| Formula | Symmetry | Case | Functional | Remark | Result |
|---|---|---|---|---|---|
| HN(CH3)2 ligand detachment from Ti(HN(CH3)2)(NH2)* to give Ti(NH2)* and HN(CH3)2* on the N/Ti termination of TiN(100) | - | - | rev-vdW-DF2 | this method missed its lab check | intrinsic activation energy of the surface step, from the adsorbed reactant 0.98 eV |
| amorphous SiO2 with 4.1 OH per nm² | - | H2 adsorbed on a full inhibitor layer of acetic acid (bound by AcOH + OH* → C2H3O2* + H2O; 3.4 per nm²), 1.45 nm² cell | HSE06-D3(BJ)//r2SCAN+rVV10 | r2SCAN+rVV10 missed its lab check on layers' densities and losses; one patch of a glass that a learned potential made; the slab has a lower form | adsorption energy of the intact molecule, negative when bound -0.12 eV |
| monoclinic (P21/c) ZrO2 with In on 6.25% of the cation sites and compensating vacancies on 1.56% of the O sites | - | clamped to the polar phase's (001) plane at -2% biaxial strain, in its own lowest orientation, one quasi-random Zr30In2O63 cell | GGA-PBEsol | not checked against measurements | calculated bandgap (counting any defect levels) 3.4 eV |
| Ge(NH2) → Ge + NH2 (gas phase) | - | - | PBE0-D3(BJ)//ωB97X-D3(BJ) | not checked against measurements; an atom's spin-orbit lowering may be too small | BDE(0 K) 3.60 eV |
| a-InGaZnO4 | - | O atom (bonded to 2 In, 1 Ga and 1 Zn; 3.47 Å from the defect) at interstitial H (charge +1; as a hydroxyl; nearest metals Zn at 2.2 Å, Ga at 2.3 Å, In at 2.4 Å, In at 2.6 Å and Zn at 2.7 Å) | r2SCAN meta-GGA | not checked against measurements; a learned potential made the glass; without the cell's charged background, about 0.2 eV higher per unit of positive charge; with the core hole its sign may differ | initial-state contribution to the O 1s binding energy shift from the average over O atoms in the defect-free film -0.03 eV; initial-state O 1s core-level binding energy shift relative to the same atom in the defect-free structure 0.07 eV |
| zincite (OZn) | - | Li–vacancy complex (Li_Zn–V_Zn), in the lowest form on its migration path | r2SCAN meta-GGA | the pair may not be bound; a rival form or path lies close; an unsure charge correction; not checked against measurements | relaxation volume (charge state -3, electron reservoir at the VBM) -2.0 Å^3; relaxation volume at charge -3, Fermi level at the bottom of the conduction band -6.9 Å^3 |
| gaseous WOCl4(NCMe) | - | name: (acetonitrile)tetrachlorooxotungsten | ωB97M-V without VV10//ωB97X-D3(BJ) | - | dipole moment 7.80 D |
| hexagonal AlN | P6_3mc | I_1 stacking fault on (0001), repeated every 47 Å | TASK on r2SCAN geometries | not checked against measurements | calculated bandgap narrowing 0.066 eV; valence band edge shift with respect to the perfect crystal 0.016 eV; E_CBM − E_CBM(perfect crystal) -0.050 eV |
| isolated system of one neutral calcium atom and one neutral cadmium atom | - | lowest electronic state found, positive if the Cd end is positive | scalar-relativistic r2SCAN | - | dipole moment at a separation of 0.6 Å -3.84 D; dipole moment at a separation of 0.7 Å -3.03 D; dipole moment at a separation of 0.8 Å -3.07 D; dipole moment at a separation of 0.9 Å -3.77 D; dipole moment at a separation of 1 Å -4.72 D; dipole moment at a separation of 1.1 Å -5.60 D |
| transition state in the aqueous cleavage of the Ge-H bond of GeH(GeH3)2-H (a cluster model of germanium) by HF | - | 1 further explicit water, etchant at 1 mol/L, direct path with no adduct; at this point: Ge-F forms, Ge-H breaks and H transfer | ωB97M-V/SMD//B3LYP-D4 | - | Ge-H WBO (bond to leaving group) 0.16; charge of the central Ge in Knizia's intrinsic atomic orbital scheme 0.44 e; leaving H atom charge (IAO) -0.09 e |
| ZrO2:Sm (12.5 cat%) in the monoclinic P21/c phase with compensating V_O on 3.12% of sites | - | stress-free, one quasi-random Zr28Sm4O62 cell | r2SCAN+rVV10 | - | monoclinic angle 98.6 degrees; cell volume normalised by the number of cation sites 36.00 Å^3 |
| Si-I | - | substitutional Au (Au_Si), charge +1, spin 1, about Cs symmetry, nucleus: Si with 4 Si at 2.35 to 2.36 Å, 5.94 Å from the atom with the most spin, mean of 2 alike | DD-PBE0 on HSE06 geometries | the ground state is unsure; the isotropic part lacks core polarization | ²⁹Si isotropic hyperfine coupling constant -8.36 MHz; anisotropic HF interaction constant b for ²⁹Si (defined by A∥ = a + 2b) -2.32 MHz |